Computed values

The (001) surface of PtBiTe (P213) (6.8 Å film) was studied in DFT-PBE, where its surface energy equals 0.41 J/m².

Within DFT (LDA), a 2D slab of CdMnCl4 (C2/m, No. 12) (1-layer slab) is found to have a cleavage energy of 0.15 J/m².

The (111) surface of Cu (Fm-3m) (4.1 Å film) was studied in DFT-PBEsol, where its surface energy equals 1.59 J/m². As measured, Cu (Fm-3m) has a mean surface energy of 1.725 J/m² (crystal-vapour).

Au3In (Pmmn, No. 59) was studied in DFT-PBEsol, where its density of states within about 0.2 eV of the Fermi level equals 0.313 states/eV per atom.